{"formula": "ordered GeS0.5TeSe0.5", "sg": "Cm, no. 8", "xc": "LDA", "remark": "doubtful: it includes the strain energy of another functional's geometry", "mixing energy relative to Ge2SSe3 and Ge2STe3 in the Cm structure [meV per atom]": 7.516}
{"formula": "Cs2SeF2BrCl3", "sg": "Fmm2, no. 42", "xc": "DSH", "calculated electronic band gap [eV]": 4.53}
{"formula": "AlNi2Cu3", "sg": "P6/mmm, no. 191", "xc": "AM05", "electronic DOS in a window of about ±0.2 eV centered on the Fermi energy [states/eV per atom]": 0.474}
{"formula": "GaAlIn2SbAs3", "sg": "Pmm2", "xc": "r2SCANh", "cell volume per atom [A^3/atom]": 26.8}
{"formula": "NaMgSb", "sg": "P4/nmm, no. 129", "xc": "r2SCAN", "enthalpy of formation [eV atom⁻¹]": -0.65}
{"formula": "Zr6Ta3Ir2Rh", "sg": "Cmmm, no. 65", "case": "(100)-plane biaxial strain: +2.25%, cell clamped out of plane", "xc": "HSE06", "electronic DOS in a window of about ±0.4 eV centered on the Fermi energy [states/eV per atom]": 0.660, "E(ε) − E(0) [meV per atom]": 21.41, "mean in-plane normal stress in the tension-positive convention [GPa]": 7.693}
{"formula": "rhombohedral diarsenic tritelluride", "case": "biaxially strained by -1.6% in the (0001) plane", "xc": "r2SCAN+D3(BJ)", "strain perpendicular to the (0001) plane [%]": 1.875}
{"formula": "Si3GeSn2", "sg": "Imm2, no. 44", "xc": "r2SCAN", "remark": "doubtful: the gap is so narrow that the bands may be crossed or inverted", "calculated electronic band gap [eV]": 0.11}
{"formula": "CrB-type YSi", "sg": "Cmcm", "case": "+0.8% uniaxial strain along [100]", "xc": "PET-OMat-S (machine-learned potential)", "remark": "without LO-TO splitting", "maximum zone-center phonon frequency (no LO-TO splitting) [cm⁻¹]": 336}
{"formula": "KNa2VO4", "sg": "I-42m, no. 121", "case": "under 2.5 GPa", "xc": "HSE06", "remark": "without LO-TO splitting", "maximum zone-center phonon frequency (no LO-TO splitting) [cm⁻¹]": 870}
{"formula": "L10 AgPd", "sg": "P4/mmm", "case": "1 + 1 superlattice", "xc": "r2SCAN+rVV10", "electronic DOS in a window of about ±0.4 eV centered on the Fermi energy [states/eV per atom]": 0.477, "direction-averaged ωp [eV]": 6.994, "in-plane Drude plasma frequency [eV]": 7.192, "Drude plasma frequency for light polarized along c [eV]": 6.579, "orientation-averaged ρλ product [10⁻¹⁶ Ω m²]": 9.531, "in-plane ρ0 × λ (⊥ c) [10⁻¹⁶ Ω m²]": 8.587}
{"formula": "TaV2CN2", "sg": "Cm", "case": "on the lattice of TaNb2CN2", "xc": "PBEsol", "electronic DOS in a window of about ±0.2 eV centered on the Fermi energy [states/eV per atom]": 0.742, "direction-averaged ωp [eV]": 2.948, "orientation-averaged ρλ product [10⁻¹⁶ Ω m²]": 13.03}
{"formula": "ordered Sc0.5Al0.5N", "sg": "P-3m1, no. 164", "xc": "HSE06", "calculated lowest direct band-gap energy E_dir [eV]": 2.485}
{"formula": "BaPbCdO2Br2", "sg": "Cm, no. 8", "xc": "vdW-DF-C09", "enthalpy of formation [eV atom⁻¹]": -1.99}
{"formula": "YSc2In3S6", "sg": "C2/m", "case": "on the lattice of YSc2In3Se6", "xc": "PBEsol", "lowest zone-center optical phonon frequency (negative if imaginary) [cm⁻¹]": -43.48}
{"formula": "BaMgCu2", "sg": "R-3m, no. 166", "xc": "PBEsol", "K0 [GPa]": 40}